Simulation summary

| Crystal | Space group | Case | Method | Remark | Result |
|---|---|---|---|---|---|
| reaction SeOF4(g) + e⁻ → SeF4⁺(g) + O⁻(g) + e⁻ | - | - | ωB97M-V//ωB97X-D3(BJ) | not checked against measurements; unsure, as CCSD(T) disagrees | thermochemical threshold at 0 K 12.66 eV |
| amorphous mixed oxide of indium, gallium and zinc in the atomic proportions 1:2:1 | - | Ga atom (bonded to 4 O at 1.83 to 1.88 Å) (the lower in coupling of 2 such), quenched structure 4, no defects | HSE06 on r2SCAN geometries | such values missed their lab check; a learned potential made the glass | ⁷¹Ga C_Q 11.8 MHz |
| gaseous Si(NEt2)(OMe)2 | - | name: (diethylamido)dimethoxosilicon | ωB97M-V without VV10//ωB97X-D3(BJ) | - | permanent electric dipole moment 1.20 D |
| clean (0001) surface of cobalt | - | reaction CoCp2 → C10H9Co* + H* (by C-H scission; CoCp2 = bis(cyclopentadienyl)cobalt) at a full inhibitor layer of acetylacetone (enol) (bound by Hacac → C5H7O2* + ½ H2; 2.7 per nm²), 10 Pa gas pressure, 1.47 nm² cell | transition-state theory on optB88-vdW//r2SCAN+rVV10 | not checked against measurements; the inhibitors move aside, over an unknown barrier; with estimated vibrations | Arrhenius activation energy of the reaction from the adsorbed state at 250 °C 2.38 eV; common logarithm of the forward reaction rate coefficient (per second, from the adsorbed state) at 250 °C -11.8; log10 of the reaction probability at 250 °C -21.9 |
| reaction ZnH(OH)(g) + e⁻ → Zn(OH)⁺(g) + H⁻(g) + e⁻ | - | - | PBE0-D3(BJ)//ωB97X-D3(BJ) | not checked against measurements | thermochemical threshold at 0 K 11.46 eV |
| InGaZnO4 with an amorphous structure | - | reaction Ga-O + H2 → Ga-H + H-O of one molecule with one Ga-O bond, at a representative 2.01 Å Ga–O bond, attacked Ga coordinated by 5 O, leaving O by 2 Ga and 2 Zn at 89°, 106° and 126° to the bond | r2SCAN on r2SCAN+rVV10 geometries | not checked against measurements; a learned potential made the glass; other bonds change too; the search is unsure in glasses with a metal | initial-state energy (molecule next to the bond) referenced to the free gas and the bare glass 1.92 eV |
| Pca2₁ Hf0.5Zr0.5O2 with 6.25% Lu on cation sites, compensated by vacancies on 1.56% of O sites | - | (001) film, +2% epitaxial strain, one Hf15Zr15Lu2O63 SQS supercell | GGA-PBEsol | not checked against measurements | mean static k value at fixed strain 26.3; film k value (static, out-of-plane, fixed strain) 26.8; direction-averaged optical permittivity 5.24; ε_aa(0) at fixed strain, a being the long axis 22.4; static dielectric tensor component ε_22 at constant strain 29.7; polar-axis (c) static dielectric constant, strain-clamped 26.8 |
| gas-phase reaction cymene → cyclo[C(CH3)CHCHC(CHCH3)CHCH] + CH3 | - | cymene: p-cymene | r2SCAN+rVV10//PBE0-D3(BJ) | - | reaction enthalpy at 298 K 278.8 kJ mol⁻¹ |
| TiBr4 + Al(CH3)2Cl → TiBr3Cl + Al(CH3)2Br (gas-phase ligand exchange) | - | - | ωB97M-V//ωB97X-D3(BJ) | not checked against measurements | enthalpy of reaction at 298 K 0.2 kJ mol⁻¹; reaction Gibbs free energy (T = 100 °C, p = 1 bar) -5.2 kJ mol⁻¹; reaction Gibbs free energy (T = 200 °C, p = 1 bar) -6.8 kJ mol⁻¹; reaction Gibbs free energy (T = 300 °C, p = 1 bar) -8.5 kJ mol⁻¹; reaction Gibbs free energy (T = 400 °C, p = 1 bar) -10.3 kJ mol⁻¹ |
| the reaction H2O* → OH* + H* on Si-terminated Mo5Si3(110) | - | - | harmonic transition-state theory on optB88-vdW//rev-vdW-DF2 | the same calculation in rev-vdW-DF2 missed its lab check on barriers | decadic logarithm of the forward rate coefficient in s⁻¹ at 200 °C 7.3; decadic logarithm of the forward rate coefficient in s⁻¹ at 300 °C 8.1; decadic logarithm of the forward rate coefficient in s⁻¹ at 400 °C 8.6; common logarithm of the rate constant of the back reaction in s⁻¹ per site, at 300 °C and unit coverages -1.4; log10 of the reactive sticking probability at 300 °C -3.6 |
| reaction Rh(Cp)* + H* → Rh* + CpH* on Rh(211) | - | - | RPBE//rev-vdW-DF2 | only an estimate, as no saddle converged | transition-state energy relative to the separately adsorbed reactants 0.84 eV |
| AlN | - | nitrogen vacancies, net charge +1 e | HSE06 (partly with r2SCAN force constants) + T-matrix | not checked against measurements; the defect's scattering is probably a little low; a weak resonance can come from the cell's size; a lower structure may have been missed; this charge state may not be the stable one | ν_res for phonon scattering 5.1 THz |
| α-cristobalite SiO2(101) with single silanols (one OH per surface Si) at 4.9 per nm² | - | reaction O-Mo(NtBu)2(NMe2)* + NH3 → O-Mo(NtBu)2(NH2)* + HNMe2 (co-reactant's ligand exchange; following O-H* + Mo(NtBu)2(NMe2)2 → O-Mo(NtBu)2(NMe2)* + HNMe2; the grafted Mo is bonded to one O of the surface), cell cross-section 1.63 nm² parallel to the surface | r2SCAN+rVV10 | not checked against measurements | E_ads before reaction (negative = bound) -0.67 eV; energy of reaction between isolated reactants and isolated products 0.36 eV; reaction energy ΔE, separated reactants → separated products, at the most favorable site found 0.30 eV; reaction energy to the adsorbed product state, referenced to the separated reactants, before desorption -0.32 eV; energy of desorption of the gaseous product 0.68 eV |
| amorphous mixed oxide of indium, gallium and zinc in the atomic proportions 2:3:1 | - | O atom (bonded to 2 In and 2 Ga; 2.82 Å from the defect) at interstitial H (charge -1; as a hydroxyl; nearest metals Ga at 2.4 Å, In at 2.6 Å, Ga at 2.6 Å, In at 3.0 Å and Zn at 3.1 Å) | r²SCAN | such values missed their lab check; a learned potential made the glass; metals trap two of the electrons, and in HSE06 such forms are almost never as stable as charge +1 | oxygen-17 quadrupolar coupling C_Q 2.92 MHz; asymmetry parameter of the nuclear quadrupole interaction 0.27 |
| gas-phase dissociation HfCp2H⁻ → HfCp2 + H⁻ | - | - | ωB97M-V//ωB97X-D3(BJ) | not checked against measurements; a ground state's spin is unsure; more diffuse functions might bind the anion more | dissociation energy at 0 K 2.78 eV |
| reaction of adsorbed Ta(NH)F2 with adsorbed H to form adsorbed Ta(NH)F and HF on the N-terminated (10-11) surface of ε-TaN | - | - | harmonic transition-state theory on rev-vdW-DF2 | this method missed its lab check on barriers; freeing the products takes more than this barrier; only an estimate, as no saddle converged; a reactant or product has no intact minimum | log10 k_fwd (s⁻¹ per site, unit coverages) at 200 °C -17.5; log10 k_fwd (s⁻¹ per site, unit coverages) at 300 °C -12.0; log10 k_fwd (s⁻¹ per site, unit coverages) at 400 °C -8.1 |
| Cu | Fm-3m | vacancy-assisted silver migration, occupying the Cu lattice site, associated with a missing Cu atom | r²SCAN | - | Q_Bader(Ag), lowest-energy state -0.14 e; Ag magnetic moment in the lowest-energy configuration 0.0 μ_B; ΔV_rel (ground state) 2.3 Å³; minimum Ag-Cu distance in the ground state 2.55 Å |
| interstitial O in a stack of monoclinic ZrO2(010) sandwiched between TiN(001) electrodes | - | at interface 2, 2.1 Å away from the last atomic plane of the electrode, 9.2×10¹³ cm⁻² | r²SCAN | one site in one model; the defect moves or rebonds away from this site; includes a wider rearrangement of the stack; not checked against measurements | E^f at E_F of the metal electrode, vs. O2 molecules -5.63 eV |
| Ga-Zn-O in the amorphous phase (Ga:Zn at. ratio 2:1) | - | Ga atom (bonded to 4 O; 3.52 Å from the defect) at an O vacancy holding one H (charge +1; as H on metal; the missing O was bonded to 3 Ga; nearest metals Ga at 1.8 Å, Ga at 2.0 Å, Ga at 2.3 Å, Zn at 3.2 Å and Ga at 3.3 Å) | r²SCAN | such values missed their lab check; a learned potential made the glass | ⁷¹Ga C_Q 19.8 MHz; asymmetry parameter of the nuclear quadrupole interaction 0.26 |
| Si | - | carbon–nitrogen defect pair (C(i)–N(i)), charge 0, spin 1/2, about Cs symmetry, nucleus: Si with 4 Si at 2.33 to 2.36 Å, 3.15 Å from the atom with the most spin, mean of 2 alike | HSE06 | the isotropic part lacks core polarization | isotropic part of the ²⁹Si hyperfine tensor -35.8 MHz; b(²⁹Si) (A∥ = a + 2b) -4.59 MHz |
| dissociative (e,2e) reaction of gas-phase SbO2Cl leading to neutral SbOCl and the O⁺ ion | - | - | B2GP-PLYP-D3(BJ)//ωB97X-D3(BJ) | not checked against measurements | thermochemical threshold at 0 K 15.79 eV |
| gaseous RuCpMe(CO)2 | - | - | ωB97M-V//PBE0-D3(BJ) | - | spin multiplicity 2S+1 of the electronic ground state 1 |
| shorted ZrO2-based FeCAP (Pca21 phase, (111) orientation) with Al(111) electrodes | - | single-domain slab with 6 cation planes, fcc aluminum strained to fit it, atomically abrupt interfaces, polarization measured from the cubic fluorite structure | r2SCAN+rVV10 | this method missed its lab check; includes any change in the interface's bonding | electron barrier change ΔΦ_n upon polarization switching (away from the electrode minus toward it) -0.11 eV; electron barrier change ΔΦ_n upon switching, scaled to the thick-film limit (polarization away from the electrode minus toward it) -0.10 eV; eff. screening length -0.015 Å |
| gas-phase reaction GaH2(tBu) → GaH + isobutane | - | - | ωB97M(2)//PBE0-D3(BJ) | not checked against measurements | reaction enthalpy at 298 K 34.4 kJ mol⁻¹ |